First-principles data

Crystal  Case  Theory  Remark  E_t − E_v (+2/+1), GaN [eV]  Conduction band minimum of GaN minus the (+2/+1) charge transition level [eV]  Thermodynamic transition level ε(+2/+1) relative to the valence band maximum of amorphous SiO2 [eV]  Conduction band minimum of amorphous SiO2 minus the (+2/+1) charge transition level [eV]
an O vacancy near the interface of SiO2 on GaN(1-100)  4.3 Å into the amorphous SiO2 from interface 2, at a site bonded to 2 Si  hybrid DFT (HSE06)  one site in one model; a metastable level; not converged with the cell's size; this method missed its lab check  2.79  0.42  3.93  3.55